Calculated properties

zinc molybdenum nitride ZnMoN2 (#186), ε_biax = +3% in the (10-10) plane
functional: r²SCAN+rVV10
cell volume per atom: 10.9 Å³/atom

intermetallic AlNiPt2 (#123)
functional: r²SCAN+SOC
magnetization M: 0.20 μB/atom